Simulation summary

[HSE06] zircon-type HfSiO4, Al–La defect pair (Al_Si–La_Hf), charge -1, spin 1/2, about C1 symmetry, nucleus: Al with 4 O at 1.69 to 1.75 Å, part of the defect, 1.75 Å from the atom with the most spin: quadrupole coupling eQVzz/h of ²⁷Al = -11.8 MHz, field-gradient asymmetry η = 0.83, net spin on the atom (in its Voronoi cell) = -0.008 electrons, net s spin on the atom (in its PAW sphere) = -0.003 electrons, net p spin on the atom (in its PAW sphere) = -0.006 electrons